{"formula": "Cu2 Pd1 Si1 Te4", "sg": "I-42m", "case": "neutral V_Si, 32-atom host supercell", "xc": "r²SCAN", "electronic density of states near the Fermi level (within about 0.4 eV) [states/eV per atom]": 0.609}
{"formula": "Ru5 Ta2 V1", "sg": "Pbam", "xc": "LDA", "electronic density of states near the Fermi level (within about 0.4 eV) [states/eV per atom]": 0.576}